Within ωB97M-V//ωB97X-D3(BJ), gaseous MoH2F3⁻ (triplet, anion of: trifluorodihydridomolybdenum) (remark: the singlet is spin-contaminated, so the true gap may differ much) is found to have a S–T gap E_singlet − E_triplet (without ZPVE) of 0.19 eV. A substitutional N impurity at the O site adjacent to a substitutional C impurity at the O site in α-alumina (charge +3, C1 symmetry, local vibrational mode: the 2nd highest of 2, shared by the defect's C and N) was studied in r2SCAN meta-GGA (remark: its lab check passed, but had no case like this; may lie within the host's longitudinal optical band), where its vibrational frequency in the harmonic approximation equals 916 1/cm, its harmonic vibrational frequency with the defect's ¹⁴N replaced by ¹⁵N equals 907 1/cm, its ω_harm (¹²C → ¹³C at the defect's C) equals 904 1/cm and its harmonic vibrational frequency with ¹⁸O substituted for ¹⁶O at an O site 1.47 Å from the defect C atom equals 911 1/cm. The reaction Ru(EtCp)* + H2 → RuH* + EtCpH on hydroxylated monoclinic ZrO2(-111), with 4.5 bridging OH per nm², carrying the product of O-H* + Ru(EtCp)2 → O-Ru(EtCp)* + EtCpH (1.33 nm² supercell) was studied in HSE06-D3(BJ)//r²SCAN+rVV10 (remark: not checked against measurements; a lower path may exist; the precursor's own reaction is doubtful), where its activation barrier from the adsorbed state equals 1.36 eV and its transition-state energy referenced to the reactants at infinite separation equals 1.14 eV. SiI₂OCH(CH₃)₂ adsorbed on the silicon-terminated (021) face of the C49 polymorph of TiSi₂ (a axis shortest, b axis longest) was studied in RPBE//rev-vdW-DF2 (remark: the same calculation in rev-vdW-DF2 missed its lab check), where its formation energy with gas-phase CH₄, H₂O, SiH₄, HI and H₂ molecules as reference equals 0.70 eV. the loss of one H atom from adsorbed CHOH to the Mo(321) surface, leaving HCO* and H* was studied in r²SCAN+rVV10//rev-vdW-DF2 (remark: not checked against measurements), where its reaction energy with each species adsorbed separately equals -1.71 eV. Within r2SCAN meta-GGA, the (111)/(110) interphase boundary between fcc rhodium and CsCl-structure RuAl (lowest layer listed first, 10 and 5 surface cells matched, strain within 2.5%, close-packed rows parallel) (remark: this method missed its lab check; an idealized interface; it has moments that may be an artifact) is found to have a Wad (RuAl on Rh) of 4.46 J/m^2. Within r2SCAN meta-GGA, N on O's site in amorphous Ga-Zn oxide (Ga:Zn = 2:1) (at an O site originally bonded to Ga at 1.84 Å, Ga at 1.86 Å, Ga at 1.87 Å) (remark: a learned potential made the glass; not checked against measurements, and a related check on crystals missed; the RPA puts such levels lower in energy; one site in one model) is found to have a charge-state transition level (−/+) under the CBM of 1.34 eV. perovskite-type SrZrO₃ ((001)-oriented film under +1% biaxial strain, Pnma phase, pseudocubic axes with a ≤ b) was studied in PBEsol on r²SCAN+rVV10 geometries (remark: not checked against measurements), where its average oxygen Born charge along a equals -2.81 e, its average Z*bb(O) equals -2.81 e and its mean cc component of the Born effective charge tensor of O equals -2.81 e. Within transition-state theory on HSE06-D3(BJ)//r²SCAN+rVV10, the reaction O-H* + MoO2Cl2 → O-MoO2Cl* + HCl at a full inhibitor layer of butylphosphonic acid (bound by BuPO3H2 + OH* → PC4H10O3* + H2O; 3.4 per nm²), less one molecule per cell, on amorphous TiO₂ surface bearing 4.1 OH groups per nm² (surface cell area 1.46 nm², p = 10 Pa) (remark: not checked against measurements; a lower path may exist; an unconfirmed saddle; one patch of a glass that a learned potential made; the reference layer relaxed to a lower form; with estimated vibrations) is found to have an activation energy of the reaction from the adsorbed state, from the local Arrhenius slope at 400 °C of 1.32 eV, a log k (base 10, k in s⁻¹) for the surface reaction from the adsorbed state at 400 °C of 3.4 and a log10 of the reaction probability at 400 °C of -8.6. The band of the rock of CH3 bonded to Si (mixed with the antisymmetric Si-C stretch of CH3 bonded to Si; the 2nd highest in wavenumber of 3 such; 2 modes per cell) at the reacting site after the step Si-H* + SiMe3Cl → Si-SiMe3* + HCl on (2×1)-reconstructed Si(100) surface with each dimer atom capped by a single H (cell area 1.2 nm²) was studied in rev-vdW-DF2 (remark: not checked against measurements; the product may have lower forms), where its IIR per cell (E ⊥ surface) equals 0.7 km/mol. Within a mean-field microkinetic model on RPBE//rev-vdW-DF2 (worse than guessing on published processes), thermal ALD of TiAl on Al-terminated γ-TiAl(110) from TiCl4, then AlH(CH3)2 (doses: 10 Pa for 2 s then 100 Pa for 10 s, with 5 s purges) (remark: this model missed its lab check; some by-products' volatility is assumed; saturation is unsure, as dense layers rebuild the surface; the cycles deposit an excess of the co-reactant's metal, with solid C favoured; the amount may depend on the film's assumed reach; the co-reactant alone keeps depositing its own metal) is found to have a net growth per cycle (GPC) of Al at 400 °C of 250 atoms/nm² and a net growth per cycle (GPC) of Ti at 400 °C of 0.00 atoms/nm². Within r2SCAN meta-GGA, Ge-site-doped SiGe (F-43m) with 7.3×10²⁰ In atoms per cm³ (3.12% of that sublattice) (neutral dopants arranged periodically in an ordered alloy, fixed undoped r2SCAN cell, without spin-orbit interaction) (remark: the same calculation in HSE06 missed its lab check) is found to have an optical m* for p-type carriers of 0.324 m_0 and an unscreened plasma energy ħω_p of 1.77 eV. the reaction AlH(CH3)2* + ScI3* → AlH(CH3)2I* + ScI2* on Al/Sc-terminated Al3Sc(111) was studied in RPBE//rev-vdW-DF2 (remark: the saddle is only one stage's, and another may be higher; DFT didn't follow the whole path), where its Ea relative to separately adsorbed reactants equals 0.90 eV. the gas-phase reaction Hf(NMe2)3(OiPr) → Hf(NMe2)3 + OiPr was studied in PBE0-D3(BJ), where its Hf-L bond length in the reactant (L = leaving ligand, bound through O) equals 1.930 angstrom, its sum of Wiberg-Mayer bond orders to the leaving ligand equals 0.97, its relaxed stretching force constant of the bond being broken equals 355 N/m, its QTAIM charge of the leaving ligand in the reactant equals -0.68 e and its De (frozen fragment geometries) equals 523 kJ/mol. a single interstitial Sc atom in a-Si₃N₄ (charge +1, Fermi level at the gap centre, ⟨lowest-energy site⟩ averaged over the simulation cells) was studied in r²SCAN+rVV10 on r²SCAN geometries (remark: not checked against measurements; a learned potential made the glass; the guest binds to a flaw of the glass in some cells; the glass settled further in some cells), where its E_sol (ref. bulk Sc) equals -2.12 eV and its solution energy relative to a free Sc atom equals -6.32 eV. perovskite SrTiO₃:Zr (1 Zr_Ti per 4 f.u.) ((110) layer biaxially strained by 0%, P1 space group) was studied in r²SCAN+rVV10 (remark: not checked against measurements; for one orientation of the dopants), where its E(strained) − E(stress-free) equals 4.5 meV per formula unit and its mean of the two in-plane principal stresses (tension taken as positive) equals -0.8 GPa. Within r2SCAN meta-GGA, the 12 Ga atoms in amorphous 3:1:2 indium-gallium-zinc oxide (melt-quench model no. 5, without defects) (remark: not checked against measurements; a learned potential made the glass) is found to have a σ of the initial-state Ga 1s CLS over atoms of 0.22 eV, a lowest initial-state Ga 1s BE shift relative to the site average of -0.30 eV and a ΔBE_max(Ga 1s) (initial-state approximation, referenced to the site average) of 0.51 eV. Within r²SCAN+rVV10, Al,Y-codoped polar orthorhombic (Pca2_1) ZrO₂ with Al on 6.25% and Y on 6.25% of the cation sites and compensating vacancies on 3.12% of the O sites (stress-free, Zr₂₈Al₂Y₂O₆₂ SQS supercell, one configuration) (remark: not checked against measurements; a more distorted form of the stress-free polar phase is lower) is found to have an ε∞ (mean) of 4.83. Within r²SCAN+rVV10, In/Nb co-substituted Pca2₁ HfO₂ (In on 6.25% of cation sites, Nb on 6.25% of cation sites) (stress-free, single Hf₂₈In₂Nb₂O₆₄ special quasirandom structure, collective polarization reversal through the nonpolar tetragonal intermediate) (remark: this method missed its lab check; the tetragonal structure is distorted; real films switch at far lower fields) is found to have a forward intrinsic coercive field (maximum-slope estimate from the switching path) of 18.0 MV/cm and an intrinsic switching field from the maximum slope of the energy path, backward of 18.6 MV/cm. Within r²SCAN ΔSCF, a substitutional Zr impurity at the Si site adjacent to a substitutional P impurity at the Si site in alpha-quartz silica (charge +1, atom: Zr with 4 O at 1.91 to 2.03 Å, part of the defect) (remark: such values missed their lab check, which had only other elements) is found to have a Zr 3d core-level binding energy shift relative to substitutional Zr on the Si site in charge state 0 of 1.24 eV, an initial-state Zr 3d binding-energy shift with respect to the Zr_Si defect with charge 0 of 1.26 eV and a final-state contribution to the Zr 3d core-level shift relative to Zr on the Si site in charge state 0 of -0.02 eV. Within HSE06-D3(BJ)//r²SCAN+rVV10, the etch step (*N)2(*NH)Si(CH3) + H2O(g) → (*N)2Si(CH3)(OH)···*NH2 (H2O adding across the Si-N back bond (to *NH)) on (0001) face of beta-Si₃N₄ carrying 6.0 NH₂ and 6.0 NH groups per square nanometer (1.50 nm² surface cell) (remark: r2SCAN+rVV10 missed its lab check on barriers) is found to have an activation energy from the adsorbed state of 2.20 eV, a ΔE‡ measured from the separated reactants of 1.71 eV and a backward barrier of 0.51 eV. Within harmonic transition-state theory on r²SCAN+rVV10//rev-vdW-DF2, the reaction Ru(dmbd)* → Ru(CH3C(CH)C(CH2)CH3)* + H* on Ru(0001) (dmbd: 2,3-dimethylbutadiene) (remark: the same calculation in rev-vdW-DF2 missed its lab check on barriers) is found to have a log10 kf(200 °C) in s⁻¹ of 10.9, a log10 kf(300 °C) in s⁻¹ of 11.1, a log10 kf(400 °C) in s⁻¹ of 11.2 and a common logarithm of the rate constant of the back reaction in s⁻¹ per site, at 300 °C and unit coverages of 7.9. a free-standing (011) film of 8 cation layers cut from polar orthorhombic (Pca21) HfO2 (polar axis c, with 1 × (OH⁻ added on the positive face and H⁺ added on the negative face) per 37 Å² cell) was studied in r²SCAN+rVV10 (remark: the same calculation in HSE06 missed its lab check; sensitive to the arrangement of H; the k-mesh can miss a band edge), where its IE from the bulk valence band edge (P⁺ face) equals 7.50 eV and its bulk-based ionization potential (IP) of the negative polar face equals 6.18 eV. an a-SiO₂/a-InGaZnO₄ stack (interface number 1) was studied in HISS (remark: one small model of the interface; the same calculation in HSE06 missed its lab check), where its valence band offset, EV(a-InGaZnO₄) − EV(a-SiO₂) equals 0.51 eV and its conduction band offset, EC(a-SiO₂) − EC(a-InGaZnO₄) equals 4.48 eV.